rubidium orthoborate (space group P21/m, #11) (ISPIN = 1) was studied in DFT-PBE, where its energy of formation equals -1.8 eV/atom.

Within DFT-r2SCAN, LaNi4Si (space group Cmmm, #65) is found to have a shear modulus of 58 GPa and a Young's modulus of 154 GPa.